Simulation summary

With r²SCAN+rVV10, we obtain for a Mg atom occupying a Mn lattice site in NiMnF₆ (R-3) (1-in-4 replacement) a calculated largest eigenvalue gap in the neighborhood of the Fermi level of 1.424 eV and a calculated energy gap between occupied and unoccupied states of 0.000 eV.
Calculations on a Ge atom occupying a Si lattice site in Co₇Si (Fm-3m) (1-in-4 replacement) with PBEsol+DMFT yield a largest lasting magnetic moment of any d shell in the paramagnetic regime of 0.605 Bohr magnetons and a largest unscreened (instantaneous) d-shell local moment of 1.574 Bohr magnetons.
With TASK, we obtain for NiRhLaSi₂ (P4/nmm) a density of states within about 0.2 eV of the Fermi energy of 0.310 states/eV per atom.
With DFT (r2SCAN), we obtain for a neutral Pd self-interstitial in Pd₂SrSiAs (I4mm) (25-atom supercell, referenced to the pure elements) a defect formation energy of 1.68 eV.
With DFT-PBEsol, we obtain for a neutral Na vacancy in FeAcNaH₆ (P3m1) (54-atom supercell, referenced to the pure elements) a defect formation energy of 1.43 eV.
With DFT (r2SCAN), we obtain for In₂Au₃Ag₃ (C2) (remark: doubtful) a density of states within about 0.4 eV of the Fermi energy of 0.307 states/eV per atom.
Calculations on a neutral Pd vacancy in BiPdS (P2₁3) (24-atom supercell, referenced to the pure elements) with PET-OMAD-S (machine-learned potential) yield a defect formation energy of 1.20 eV.
Calculations on a (11-20)-oriented surface of InZnAsSe (R3m) (8.3 Å thick) with DFT-PBEsol yield an E_surf of 0.43 J/m2.